Calculated properties

H/Si0.25Ge0.75(001)-(2×1) (covered except at the reacting site), band of the antisymmetric Si-B stretch of BH2 bonded to two Si (mixed with the motion of the slab's own bonds; one mode per cell) at the reacting site after the step B2H6(g) → BH3* + BH3(g) (at the two atoms of one dimer (bare Si and bare Si)), cell area 2.5 nm² by GGA-PBEsol (remark: the product may have lower forms) -> mean length of the stretching bonds 2.212 Å